Simulation summary

Formula	Case	Theory	ΔH_sol(Y on Hf site) [eV]	Heat of solution of yttrium on the hafnium sublattice at the solubility limit [eV]	ΔV per Y-for-Hf substitution [Å^3]	Solute–vacancy binding energy of Y substituting for Hf [eV]
rock-salt HfC	dilute Y solute	r2SCAN	0.01	0.93	6.0	0.45